Calculated properties

r2SCAN+rVV10 predicts that a free-standing (01-12)-cut membrane of corundum-structured Ga2O3 (R-3c) comprising 14 cationic layers (clean slab, indexed to a 5.0 × 5.0 × 13.4 Å bulk cell) (remark: not checked against measurements) has a surface stress along the cell's 4.99 Å edge (positive if tensile) of -0.26 N/m, a surface stress perpendicular to the cell's 4.99 Å edge (positive if tensile) of 1.52 N/m and a magnitude of the shear surface stress along the cell's 4.99 Å edge of 0.01 N/m.